Ga<sub>6</sub>P<sub>5</sub>Sb [P3m1] by r2SCAN -> a 3.921 angstrom, c-axis lattice parameter 19.44 angstrom
Ta2Nb2MoSe10 [Cm] by r²SCAN+D3(BJ) -> a 5.933 angstrom, unit-cell parameter b 3.425 angstrom, c-axis lattice parameter 32.10 angstrom
Y<sub>2</sub>RhPd [P4/mmm] by r2SCAN -> a 3.444 angstrom, c-axis lattice parameter 6.972 angstrom
YPdAu<sub>4</sub> [R3m], Li<sub>Au</sub> center (6-fold site), 1 out of 16 by r2SCAN -> a 5.397 angstrom, c-axis lattice parameter 13.29 angstrom, ⟨d⟩ from the doped site to its 6 NNs 2.578 angstrom, atomic volume change ΔΩ/Ω<sub>0</sub> -1.399 %
MnCo [Pm-3m] by r2SCAN -> a 2.843 angstrom, density 8.232 g/cm3, average nearest-neighbour interatomic distance 2.462 angstrom, avg. distance from Mn to its 8 NNs 2.462 angstrom
Cr<sub>3</sub>GeC [Cmcm] by r2SCAN -> a 2.885 angstrom, unit-cell parameter b 10.46 angstrom, c-axis lattice parameter 7.615 angstrom
YPtAs [P6<sub>3</sub>/mmc], La<sub>Y</sub> center (site 1 of 2), 1 out of 12 by r2SCAN -> a 4.276 angstrom, c-axis lattice parameter 15.45 angstrom, ⟨d⟩ from the doped site to its 12 NNs 3.186 angstrom, atomic volume change ΔΩ/Ω<sub>0</sub> 0.953 %
Hf3TiPd2 [P4mm] by r2SCAN -> a 3.226 angstrom, c-axis lattice parameter 10.65 angstrom, density 11.93 g/cm3, average nearest-neighbour interatomic distance 2.829 angstrom, avg. distance from Ti to its 14 NNs 3.035 angstrom